First-principles data

HSE06 gives an As vacancy in the interfacial region between Al2O3 and the Ga-terminated GaAs(001) substrate (at 4.7 Å into GaAs off interface 1, the cation-terminated GaAs (001) upper face bordering Al2O3, with bonds to 4 Ga) (remark: one site in one model; a metastable level; the defect moves or rebonds away from this site; this method missed its lab check; includes rebonding) a Franck–Condon (vertical) charge transition level, -2 → -3, above the GaAs valence band edge of 1.06 eV, a reorganization energy in the final charge state, q = -2 → -3 of 0.36 eV, a Franck–Condon (vertical) charge transition level, -3 → -2, above the GaAs valence band edge of 0.59 eV, a reorganization energy in the final charge state, q = -3 → -2 of 0.12 eV and an offset ΔQ of the potential energy minima in the configuration coordinate diagram, -2/-3 of 6.3 amu^½ Å. HSE06 gives a Ga vacancy near the HfO2/GaAs(110) interface (7.1 Å into GaAs from interface 2, lower (110) face of GaAs against HfO2, site bonded to 4 As) (remark: one site in one model; a metastable level; the defect moves or rebonds away from this site; this method missed its lab check; includes rebonding) a Franck–Condon (vertical) charge transition level, 0 → -1, above the GaAs valence band edge of 1.29 eV, a reorganization energy in the final charge state, q = 0 → -1 of 1.22 eV and an offset ΔQ of the potential energy minima in the configuration coordinate diagram, 0/-1 of 19.6 amu^½ Å.